First-principles data

Formula; Space group; Functional; ρ [g/cc]
BaRhSi; P4/nmm; DFT-r2SCAN; 5.19